* Si30B8O72 model of borosilicate glass with four B for every 15 Si, one Ar atom, energetically preferred site in one glass model, centered 3.3 Å from the nearest atom of the unperturbed network, closest approach Ar–B at 3.33 Å, guest at rest: r2SCAN+rVV10 (remark: the glass is a bond-switching model) harmonic wavenumber of the guest with the glass held still (highest mode) 60 cm-1, harmonic wavenumber of the guest with the glass held still (2nd highest mode) 40 cm-1, harmonic wavenumber of the guest with the glass held still (3rd highest mode) 30 cm-1
* ScAl [Pm-3m], Al-rich by 0.2 at.%: RPBE + transition-state theory with r2SCAN vibrations (remark: the same calculation in r2SCAN missed its lab check on diffusion in compounds; a lower path may exist) Arrhenius activation energy at 300 °C of the net-transport (not tracer) diffusivity of Al 1.24 eV, log10 of the net-transport (not tracer) diffusivity of Al in cm²/s at 100 °C -23.5, log10 of the net-transport (not tracer) diffusivity of Al in cm²/s at 300 °C -17.6, log10 of the net-transport (not tracer) diffusivity of Al in cm²/s at 400 °C -16.0
* gaseous Nb(SiH3)F4, name: tetrafluoro(silyl)niobium: ωB97M-V//ωB97X-D3(BJ) Si 3p share of the orbital emptied by vertical ionization 41 %, Nb 4d share of the orbital emptied by vertical ionization 29 %, H 1s share of the orbital emptied by vertical ionization 9 %, F 2p share of the orbital emptied by vertical ionization 9 %, Nb 5s share of the orbital emptied by vertical ionization 5 %, share of the orbital emptied by vertical ionization that lies outside the free atoms' occupied shells 6 %
* gaseous MgMe(OH), name: hydroxo(methyl)magnesium: r2SCAN-D4//ωB97X-D3(BJ) (remark: not checked against measurements) vertical ionization energy 9.27 eV, adiabatic ionization energy 8.77 eV, adiabatic electron affinity 0.29 eV, anion vertical detachment energy 0.69 eV
* (110)-oriented silicon terminated with one hydrogen per topmost surface atom, reaction B2H6 → B2H5* + H* (opening one of the surface's Si-Si bonds), 10 Pa gas pressure, 1.25 nm² cell: transition-state theory on optB88-vdW//r2SCAN+rVV10 (remark: r2SCAN+rVV10 missed its lab check on sticking probabilities; with estimated vibrations) log10 of the net rate per site in s⁻¹, ignoring competing reactions (150 °C) -27.2, log10 of the net rate per site in s⁻¹, ignoring competing reactions (250 °C) -21.7, log10 of the net rate per site in s⁻¹, ignoring competing reactions (350 °C) -17.9, log10 of the net rate per site in s⁻¹, ignoring competing reactions (450 °C) -15.2
* Al + Hg system (two neutral atoms in free space), state: lowest found, energy reference: free atoms: scalar-relativistic Hartree-Fock (remark: not checked against measurements) interaction energy (0.6 Å apart) 856.5 eV, interaction energy (0.7 Å apart) 512.8 eV, interaction energy (0.8 Å apart) 322.7 eV, interaction energy (0.9 Å apart) 206.9 eV, interaction energy (1 Å apart) 132.0 eV, interaction energy (1.1 Å apart) 84.74 eV
* displacement of one H2O from [Mn(H2O)6]²⁺(aq) by NO3⁻(aq) to form [Mn(NO3)(H2O)5]⁺(aq), ligand, in any protonation state: nitrate: ωB97M-V/SMD//B3LYP-D4 with 12 explicit outer waters (remark: this method missed its lab check; the method's mean absolute error on like measurements is 1.8 log units) log10 of the binding constant at 25 °C -0.1, standard Gibbs energy of reaction at 25 °C 0.8 kJ/mol
* reduced-density amorphous InGaZnO4 (ρ = 4.75 g cm⁻³), O atom (bonded to 1 Ga and 2 Zn at 1.81 to 1.91 Å), pristine structure from quench run 7: HSE06 on r2SCAN geometries (remark: such values missed their lab check; a learned potential made the glass) quadrupole coupling C_Q of ¹⁷O 5.76 MHz
* the aqueous reaction Si(CH3)(OSiH3)3 + H3PO4 → Si(CH3)(OSiH3)2(OP(O)(OH)2) + SiH3(OH), undissociated molecules at 1 mol/L in pure water, no explicit solvent: PBE0-D3(BJ)/SMD//B3LYP-D4 (remark: checked against only a few measurements) Gibbs energy of reaction at 25 °C 9.1 kJ/mol
* regular network Al-O bond near the interface of a-SiO2 with an a-Al2O3 overlayer, 0.6 Å into the amorphous Al2O3 from interface 1, total charge 0, reaction: Al-O + H2O → Al-OH + H-O: HISS (remark: one path at one site in one model; the bonds that change differ from those named; an end point may not be fully relaxed; the path dips below its end; not checked against measurements) energy of the final state relative to the neutral site alone and H2O in the gas -0.18 eV
* one lithium atom on free-standing monolayer 1H-WS2 with one tungsten vacancy: HSE06+rVV10 on r2SCAN+rVV10 geometries (remark: not checked against measurements; leaving the opening costs more) barrier to pass through the sheet from its deepest site 0.74 eV
* an O vacancy near the interface of SiO2 on the polar faces of 4H-SiC, 1.7 Å into the amorphous SiO2 from interface 2, the C face, (000-1), of 4H-SiC against SiO2, at a site bonded to 2 Si: TASK (remark: one site in one model; a metastable level in HSE06; the same calculation in HSE06 missed its lab check) transition level above valence band of 4H-SiC (+2/+1) 0.50 eV, transition level above valence band of 4H-SiC (+1/0) 0.31 eV
* PtSi [Pnma], randomly placed Pt atoms on Si sites, 12.0 per 100 lattice sites, or 24% of the Si sites: LDA on PBEsol geometries (remark: the perfect host distorts too; the lattice partly rebuilt itself on relaxing; a cell changed shape, which a film might not allow) density of states at the Fermi level 0.38 states/(eV atom)
* interstitial N at the coincidence interface of Si-terminated CoSi2(111) with bcc Ta(110), most favorable interstitial site, one solute per 1.22 nm² of interface, 5:8 coincidence of surface cells, twist angle 24.7°, in-plane strains of 0.5% and -1.5% in Ta: r2SCAN (remark: not checked against measurements; an idealized interface, with no sites tried inside the Ta) segregation energy from an interstitial site in bulk CoSi2 (negative if bound) -3.83 eV
* 4H-SiC [P6_3mc], diffusion of interstitial H, path: the lowest for long-range travel within one plane, charge -1: HSE06 (remark: a rival form or path lies close; not checked against measurements) lowest principal value of the saddle's elastic dipole less the ground state's orientation average (positive if it expands the crystal) 0.8 eV, middle principal value of the saddle's elastic dipole less the ground state's orientation average (positive if it expands the crystal) 5.0 eV, highest principal value of the saddle's elastic dipole less the ground state's orientation average (positive if it expands the crystal) 5.4 eV
* Al on Ta's site in a stack of amorphous HfO2 between TaN(001) electrodes with 4.8 more O per nm², electrode termination layer at interface 1, bonded to 5 N and 1 O atoms, sheet density 8.0×10¹³/cm²: PBEsol (remark: one site in one model; only its sign was checked against measurements) shift of the electron barrier (positive if the effective work function rises) 0.03 eV
* amorphous SiO2 with 4.1 OH/nm², H2O adsorbed on a full inhibitor layer of bis(dimethylamino)dimethylsilane (bound by SiMe2(NMe2)2 + H* → SiC4H12N* + C2H7N; 2.1 per nm²), surface cell area 1.45 nm²: r2SCAN+rVV10 (remark: one patch of a glass that a learned potential made; the slab has a lower form) shortest distance from the molecule's O to the surface's H 1.70 Å, shortest distance from the molecule's H to the surface's O 1.75 Å, net Bader charge of the adsorbed molecule 0.00 e
* orthorhombic Pca2₁ HfO2, stress-free, single domain, axis 1 the long one and 3 along the polarization as counted from fluorite: HSE06 (remark: not checked against measurements) elastic constant C11 385 GPa, elastic constant C22 425 GPa, elastic constant C33 417 GPa, elastic constant C23 134 GPa, elastic constant C13 109 GPa, elastic constant C12 146 GPa
* amorphous multicomponent oxide with In, Ga and Zn cations in a mole ratio of 4:2:3, O atom (bonded to 1 In, 1 Ga and 2 Zn; 2.95 Å from the defect) at an O vacancy holding one H (charge +1; as H on metal; the missing O was bonded to 2 In and 1 Ga; nearest metals Ga at 1.7 Å, In at 2.2 Å, In at 2.3 Å, Zn at 2.7 Å and Zn at 3.5 Å): r2SCAN (remark: such values missed their lab check; a learned potential made the glass; the sign means little, as η is near 1) quadrupole coupling C_Q of ¹⁷O -3.94 MHz, field-gradient asymmetry η 0.97
* amorphous Al2O3 with 7.2 OH/nm², MoCl5 adsorbed on a full inhibitor layer of butylphosphonic acid (bound by BuPO3H2 + OH* → PC4H10O3* + H2O; 5.4 per nm²), surface cell area 1.11 nm²: r2SCAN+rVV10 (remark: one patch of a glass that a learned potential made; the reference layer relaxed to a lower form; the slab has a lower form) shortest distance from the molecule's Cl to an inhibitor's O 2.98 Å, height of the precursor's Mo above the undisturbed layer's top heavy atom 0.3 Å, net Bader charge of the adsorbed molecule -0.01 e
* reaction 49/6 NiAl(s) + Ni(tmeda)Cl2(g) → 11/6 Ni5Al3(s) + 2 AlN(s) + 2 C(s) + 1/3 [AlCl3]2(g) + 4 CH4(g), tmeda: tetramethylethylenediamine: r2SCAN+rVV10//rev-vdW-DF2 (remark: this method missed its lab check, putting depositions too far uphill) electronic reaction energy -7.19 eV, reaction free energy with each gas at 1 bar (200 °C) -9.68 eV, reaction free energy with each gas at 1 bar (300 °C) -10.11 eV, reaction free energy with each gas at 1 bar (400 °C) -10.53 eV
* wurtzite GaN [P63mc], vacancy of Ga next to interstitial H, charge -1, spin 1/2, about C1 symmetry: DD-PBE0 on HSE06 geometries net spin on all the Ga atoms -0.01 electrons, net spin on all the H atoms 0.00 electrons, net spin on all the N atoms 1.00 electrons
* Ir(211): cyclo[CH(CH3)CH2CH2CH2CH2]* → cyclo[C(CH3)CH2CH2CH2CH2]* + H*: harmonic transition-state theory on rev-vdW-DF2 (remark: this method missed its lab check on barriers) log10 of the forward rate constant in s⁻¹ (200 °C) 9.7, log10 of the forward rate constant in s⁻¹ (300 °C) 10.1, log10 of the forward rate constant in s⁻¹ (400 °C) 10.3, log10 of the backward rate constant in s⁻¹ (300 °C, per site at unit coverages) 4.2, log10 of the reaction probability per collision from the gas (300 °C) 0.0
* otherwise hydrogen-covered Si0.5Ge0.5(001)-(2×1) surface, epitaxially strained to the Si lattice parameter (−2.0%), reaction SiHCl3(g) → SiHCl2* + Cl* (dissociative adsorption; SiHCl2 goes to the Ge atom and Cl to the Si atom) at the two atoms of one dimer (bare Si and bare Ge), 2.36 nm² supercell: HSE06-D3(BJ)//r2SCAN+rVV10 (remark: not checked against measurements; one random arrangement of the alloy) adsorption energy before reaction (negative if bound) -0.64 eV, reaction energy (from the separated reactants to the product) -2.37 eV
* amorphous multicomponent oxide with In, Ga and Zn cations in a mole ratio of 2:1:1, O atom (bonded to 4 In; 3.77 Å from the defect) at interstitial H (charge -1; as a hydroxyl; nearest metals Ga at 2.4 Å, Ga at 2.7 Å, In at 2.7 Å, Ga at 2.8 Å and Ga at 3.1 Å): r2SCAN (remark: such values missed their lab check; a learned potential made the glass; the structure isn't a minimum in HSE06; it may ionize in a larger cell; metals trap two of the electrons, and in HSE06 such forms are almost never as stable as charge +1) quadrupole coupling C_Q of ¹⁷O -2.26 MHz, field-gradient asymmetry η 0.72
* B31 NiSi, V_{Si}: r2SCAN (remark: not checked against measurements) lowest principal value of the elastic dipole (positive if it expands the crystal) -9.1 eV, middle principal value of the elastic dipole (positive if it expands the crystal) -6.9 eV, highest principal value of the elastic dipole (positive if it expands the crystal) -0.9 eV
* *CH2CHCHCHO + *O → *CH2CHCHCO + *OH on Rh(211): RPBE//rev-vdW-DF2 activation barrier from the separately adsorbed reactants 1.78 eV
* Mo2N [I4_1/amd], W_{Mo}: optB86b-vdW on r2SCAN geometries (remark: not checked against measurements; the host's order may not be its lowest; the perfect host can distort, which makes this less sure; may not be converged with the cell's size) solution energy (against bulk W and bulk Mo) -0.11 eV
* diffusion of the Al self-interstitial along the coincidence interface of RuAl(110) with Ta-terminated WC-type TaN(0001), 6:10 surface unit cells, twist angle 24.7°, in-plane strain in TaN of 1.6% and -0.5%: PBEsol (remark: the same calculation in r2SCAN missed its lab check; an idealized interface) migration barrier (along [001]) 1.27 eV, migration barrier (along [1-10]) 1.27 eV
* Gd-doped wurtzite AlN with Gd on 8.33% of cation sites, no applied stress, one SQS realization with cell contents Al44Gd4N48: HSE06 on r2SCAN+rVV10 geometries (remark: this method missed its lab check; 4f levels left out) calculated band gap (counting any defect levels) 4.82 eV
* Ru(0001) with 8.9 F per nm² on its terrace, etch step *RuOF2 + *F → RuOF3(g) (the Ru is an adatom, and takes F from the terrace), 1.01 nm² cell: rev-vdW-DF2//r2SCAN+rVV10 (remark: not checked against measurements; the open-shell product is less sure) overall barrier (largest rise from any state to a later one, desorption included) 3.27 eV
* gas-phase reaction ZrCp(NMe2)3 + HF → ZrF(NMe2)3 + CpH: ωB97M-V//PBE0-D3(BJ) (remark: not checked against measurements) reaction enthalpy at 298 K -31.8 kJ/mol, Gibbs energy of reaction at 298 K and 1 bar -46 kJ/mol, Gibbs energy of reaction at 500 K and 1 bar -54 kJ/mol, Gibbs energy of reaction at 700 K and 1 bar -62 kJ/mol